Simulation summary

Au-197 Moessbauer spectrometry of monoclinic Sn2AuSe4 in Cc was studied in r2SCAN+rVV10, where its Mössbauer quadrupole splitting of gold equals -3.30 mm/s, its Au-site V_zz equals -31.1 ×10²¹ V/m² and its asymmetry parameter of the electric field gradient at Au equals 0.09.

The 197Au Mössbauer spectrum of ZrPd3Au3 in P63/m was studied in DFT (r2SCAN), where its Mössbauer quadrupole splitting of gold equals -1.00 mm/s, its Au-site V_zz equals -9.16 ×10²¹ V/m² and its asymmetry parameter of the electric field gradient at Au equals 0.40.

Within DFT (r2SCAN), Au-197 Moessbauer spectrometry of hexagonal Al3Au2NiZr3 in P-62m is found to have a Mössbauer quadrupole splitting of gold of -1.82 mm/s, an Au-site V_zz of -17.1 ×10²¹ V/m² and an asymmetry parameter of the electric field gradient at Au of 0.00.

Within DFT (r2SCAN), Ir-193 Moessbauer spectrometry of tetragonal Zn2Ir2CaB in P4/mmm is found to have a Mössbauer quadrupole splitting of iridium of -4.01 mm/s, an Ir-site V_zz of -24.3 ×10²¹ V/m² and an asymmetry parameter of the electric field gradient at Ir of 0.66.

Within DFT (r2SCAN), Au-197 Moessbauer spectrometry of tetragonal AuPd6Ta in P4/mmm is found to have a Mössbauer quadrupole splitting of gold of 0.44 mm/s, an Au-site V_zz of 4.19 ×10²¹ V/m² and an asymmetry parameter of the electric field gradient at Au of 0.00.

Au-197 Moessbauer spectrometry of trigonal AuNi8Zr3 in P3m1 was studied in DFT (r2SCAN), where its Mössbauer quadrupole splitting of gold equals -0.21 mm/s, its Au-site V_zz equals -2.02 ×10²¹ V/m² and its asymmetry parameter of the electric field gradient at Au equals 0.00.

Within DFT (r2SCAN), Au-197 Moessbauer spectrometry of monoclinic AuPtSb in C2/m is found to have a Mössbauer quadrupole splitting of gold of -1.22 mm/s, an Au-site V_zz of -10.5 ×10²¹ V/m² and an asymmetry parameter of the electric field gradient at Au of 0.74.

Within DFT (r2SCAN), Au-197 Moessbauer spectrometry of orthorhombic Au4Rh3La2 in Fmmm is found to have a Mössbauer quadrupole splitting of gold of -2.38 mm/s, an Au-site V_zz of -21.0 ×10²¹ V/m² and an asymmetry parameter of the electric field gradient at Au of 0.66.

Within DFT (r2SCAN), the 193Ir Mössbauer spectrum of IrZnIn in Pmmm is found to have a Mössbauer quadrupole splitting of iridium of -2.33 mm/s, an Ir-site V_zz of -15.1 ×10²¹ V/m² and an asymmetry parameter of the electric field gradient at Ir of 0.03.

Au-197 Moessbauer spectrometry of orthorhombic AuV3N in Cmmm was studied in DFT (r2SCAN), where its Mössbauer quadrupole splitting of gold equals 0.85 mm/s, its Au-site V_zz equals 7.13 ×10²¹ V/m² and its asymmetry parameter of the electric field gradient at Au equals 0.90.

Within r2SCAN+rVV10, Au-197 Moessbauer spectrometry of orthorhombic GaAuTe2 in Pna2_1 is found to have a Mössbauer quadrupole splitting of gold of -0.80 mm/s, an Au-site V_zz of -7.13 ×10²¹ V/m² and an asymmetry parameter of the electric field gradient at Au of 0.63.

Within r2SCAN+rVV10, the 197Au Mössbauer spectrum of CaBiAuSe3 in P21/m is found to have a Mössbauer quadrupole splitting of gold of 3.44 mm/s, an Au-site V_zz of 32.1 ×10²¹ V/m² and an asymmetry parameter of the electric field gradient at Au of 0.25.